compound	system	method	remark	result
a-HfO₂ (6.7 OH/nm²)	reaction O-H* + Hf(NMe2)4 → O-Hf(NMe2)3* + HNMe2 (Hf(NMe2)4 = tetrakis(dimethylamido)hafnium) at a full inhibitor layer of 1,2-ethanedithiol (bound by ethanedithiol + OH* → C2H5S2* + H2O; 3.3 per nm²), less one molecule per cell,, at a gas pressure of 10 Pa, in a 1.19 nm² simulation cell	transition-state theory on optB88-vdW//r2SCAN+rVV10	not checked against measurements; from a constrained structure, not a true saddle; one patch of a glass that a learned potential made; with estimated vibrations	log10 of the reaction probability per collision (250 °C) 0.0
clean W(110)	reaction [C6H6N]* + HfCp2Me2 → Me* + [C6H6N]Hf(C5H5)2Me* (HfCp2Me2 = bis(cyclopentadienyl)dimethylhafnium) at a full inhibitor layer of aniline (bound by aniline → C6H6N* + ½ H2; 2.7 per nm²), 1.48 nm² periodic slab model	r2SCAN+rVV10	not checked against measurements; from a constrained structure, not a true saddle	transition-state energy (relative to the separated reactants) -0.81 eV
bare Cu(100)	reaction Ru(tmm)(CO)3 → Ru(tmm)(CO)2* + CO* (Ru(tmm)(CO)3 = tricarbonyl(trimethylenemethane)ruthenium) at a full inhibitor layer of butanethiol (bound by BuSH → C4H9S* + ½ H2; 5.9 per nm²), 1.01 nm² cell	r2SCAN+rVV10	not checked against measurements; a higher saddle may lie on the way; a surface atom is drawn up, over an unknown barrier; an unconfirmed saddle	transition-state energy (relative to the separated reactants) 2.84 eV; activation barrier (from the adsorbed state) 3.21 eV; shift of the transition-state energy by the inhibitor (inhibited less uninhibited surface, each at its best site) 4.08 eV
clean TiN(100)	W(CO)6 adsorbed on a full inhibitor layer of aniline (bound by aniline → C6H6N* + ½ H2; 4.5 per nm²), 1.78 nm² periodic slab model	transition-state theory on optB88-vdW//r2SCAN+rVV10	not checked against measurements; its electronic state is in doubt; with estimated vibrations	log10 of the rate constant of molecular desorption in s⁻¹ (150 °C) 12.8
clean Ru(0001)	reaction Ru(tmm)(CO)3 → Ru(tmm)(CO)2* + CO* (Ru(tmm)(CO)3 = tricarbonyl(trimethylenemethane)ruthenium) at a full inhibitor layer of (3-aminopropyl)triethoxysilane (bound by APTES → SiC9H22NO3* + ½ H2; 1.3 per nm²), at a gas pressure of 10 Pa, in a 1.57 nm² simulation cell	transition-state theory on r2SCAN+rVV10	not checked against measurements; from a constrained structure, not a true saddle; the inhibitors move aside, over an unknown barrier; the rate leaves out the wait in a deeper state, so may be far too fast; the top may be a constrained point on the way into the layer; with estimated vibrations	log10 of the net rate per site in s⁻¹, ignoring competing reactions (150 °C) 0.7; log10 of the net rate per site in s⁻¹, ignoring competing reactions (250 °C) 0.3; log10 of the net rate per site in s⁻¹, ignoring competing reactions (350 °C) 0.0
amorphous Si3N4 with 4.3 NH2 and 4.3 NH per nm², carrying the product of N-H* + CoCp2 → N-Co(C5H5)* + CpH	reaction Co(C5H5)* + H2 → CoH(C5H5)* + H* (with that H on an atom that held the fragment), at a gas pressure of 10 Pa, in a 1.16 nm² simulation cell	transition-state theory on optB88-vdW//r2SCAN+rVV10	not checked against measurements; a bond of the adsorbed molecule is much longer than in the gas; includes a rearrangement of the surface; its edge-sharing tetrahedra may be unusually reactive; one patch of a glass that a learned potential made; the precursor's own reaction is doubtful; the reference surface relaxed to a lower form; the slab has a lower form	Arrhenius activation energy of the reaction from the adsorbed state (250 °C) 0.77 eV; log10 of the rate constant of the reaction from the adsorbed state in s⁻¹ (250 °C) 5.9; log10 of the forward rate per site in s⁻¹, ignoring the reverse reaction (250 °C) -3.0
a-SiO₂ (4.1 OH/nm²)	reaction [C4H9O3P]H* + Ru(EtCp)(dmpd) → [C4H9O3P]Ru(EtCp)* + Hdmpd (Ru(EtCp)(dmpd) = (2,4-dimethylpentadienyl)(ethylcyclopentadienyl)ruthenium) at a full inhibitor layer of butylphosphonic acid (bound by BuPO3H2 + OH* → PC4H10O3* + H2O; 3.4 per nm²), at a gas pressure of 10 Pa, in a 1.45 nm² simulation cell	transition-state theory on ωB97M-V//r2SCAN+rVV10	not checked against measurements; one patch of a glass that a learned potential made; the separated products may be too high; the slab has a lower form; with estimated vibrations	log10 of the rate constant of desorption of the gaseous product in s⁻¹ (250 °C) 5.8
bare amorphous Al₂O₃ surface	reaction [C6H6N]* + Ru(tmm)(CO)3 → [C6H6N]Ru(tmm)(CO)2* + CO (Ru(tmm)(CO)3 = tricarbonyl(trimethylenemethane)ruthenium) at a full inhibitor layer of aniline (bound by aniline → C6H6N* + H*; 2.7 per nm²), less one molecule per cell,, at a gas pressure of 10 Pa, in a 1.11 nm² simulation cell	transition-state theory on r2SCAN+rVV10	not checked against measurements; from a constrained structure, not a true saddle; one patch of a glass that a learned potential made; with estimated vibrations	log10 of the prefactor of the reaction from the adsorbed state in s⁻¹ (250 °C) 14.1; log10 of the rate constant of the reaction from the adsorbed state in s⁻¹ (250 °C) -11.5
distorted cubic TaN(100), bare	reaction MoO2Cl2 → MoOCl2* + O* at a full inhibitor layer of aniline (bound by aniline → C6H6N* + ½ H2; 3.9 per nm²), at a gas pressure of 10 Pa, in a 1.54 nm² simulation cell	transition-state theory on r2SCAN+rVV10	not checked against measurements; from a constrained structure, not a true saddle; its electronic state is in doubt; other bonds change too; the adsorbed precursor is ionized, so this holds only at about one per cell; the ideal slab's distortion is peculiar to this cell; with estimated vibrations	log10 of the net rate per site in s⁻¹, ignoring competing reactions (250 °C) 4.2; log10 of the net rate per site in s⁻¹, ignoring competing reactions (400 °C) 4.1; log10 of the net rate per site in s⁻¹, ignoring competing reactions (550 °C) 3.6
clean Mo(110)	reaction Al(iBu)3 → C12H26Al* + H* (by C-H scission; Al(iBu)3 = triisobutylaluminium) at a full inhibitor layer of butanethiol (bound by BuSH → C4H9S* + ½ H2; 5.9 per nm²), less one molecule per cell,, 1.54 nm² periodic slab model	optB88-vdW//r2SCAN+rVV10	not checked against measurements	reaction energy (from the separated reactants to the adsorbed products) 0.02 eV
amorphous WO₃ with 4.1 OH·nm⁻² representing the native oxide on tungsten, following the surface reaction O-H* + MoO₂Br₂ → O-MoO₂Br* + HBr	reaction MoO2Br* + H2 → MoHO2* + HBr, 1.46 nm² periodic slab model	optB88-vdW//r2SCAN+rVV10	not checked against measurements; one patch of a glass that a learned potential made	activation barrier (from the adsorbed state) 1.14 eV; transition-state energy (relative to the separated reactants) 1.00 eV; reaction energy (from the separated reactants to the adsorbed products) 0.90 eV; reaction energy (from the separated reactants to the separated products) 1.30 eV; desorption energy of the gaseous product 0.40 eV
bare Co(0001)	reaction [C2H3O2]* + HfCl4 → Cl* + [C2H3O2]HfCl3* at a full inhibitor layer of acetic acid (bound by AcOH → C2H3O2* + ½ H2; 6.8 per nm²), 1.47 nm² cell, gas at 10 Pa	transition-state theory on r2SCAN+rVV10	not checked against measurements; from a constrained structure, not a true saddle; the product can fall back, so it assumes a further step that takes 1 s; the top may be a constrained point on the way into the layer; with estimated vibrations	log10 of the net rate per site in s⁻¹, ignoring competing reactions (150 °C) 0.4
bare Mo(110) versus aminated monoclinic HfO2(001), with 3.8 bridging NH2 and 3.8 bridging OH per nm²	initial uptake of Mo(CO)6 with no inhibitor, precursor partial pressure 10 Pa	transition-state theory on rev-vdW-DF2//r2SCAN+rVV10 (no better than guessing on published processes)	this method missed its lab check on sticking probabilities; first steps on ideal surfaces, not a film's selectivity; the limits are for a further step that takes 1 s or no time; the slab has a lower form; this approach missed its lab check on selectivity; uptake on Mo(110) may be too high	lower limit of log10 of the uptake rate on Mo(110) over that on nitrided HfO2 (150 °C) 8.6; lower limit of log10 of the uptake rate on Mo(110) over that on nitrided HfO2 (250 °C) 8.0; lower limit of log10 of the uptake rate on Mo(110) over that on nitrided HfO2 (350 °C) 7.6; upper limit of log10 of the uptake rate on Mo(110) over that on nitrided HfO2 (150 °C) 16.0; upper limit of log10 of the uptake rate on Mo(110) over that on nitrided HfO2 (250 °C) 13.8; upper limit of log10 of the uptake rate on Mo(110) over that on nitrided HfO2 (350 °C) 12.2
wurtzite CoO(0001) with 5.7 bridging OH per nm² (a model of cobalt's native oxide), carrying the product of MoOF4 → MoOF3* + F*	reaction MoOF3* + H2 → MoHOF2* + HF, at a gas pressure of 10 Pa, in a 1.40 nm² simulation cell	transition-state theory on r2SCAN+rVV10	not checked against measurements; the precursor's own reaction is doubtful	Arrhenius activation energy of desorption of the gaseous product (250 °C) 0.63 eV; log10 of the prefactor of desorption of the gaseous product in s⁻¹ (250 °C) 16.0; log10 of the rate constant of desorption of the gaseous product in s⁻¹ (250 °C) 9.9